Calculated properties

With r2SCAN+D3(BJ), we obtain for monoclinic ordered Al0.5In0.25Ga0.25Se0.5S0.5 [No. 8] (ordering with Cm symmetry, 67% of pairs unlike) a relative energy vs. the Cm ordering with 0% heteroatomic pairs of -7.877 meV/atom.